Calculated properties

LuScB2O6 (R-3), neutral V_Sc defect, 40-atom cell, from the pure elements
functional: PBEsol
defect formation enthalpy ΔH_f: 14.34 eV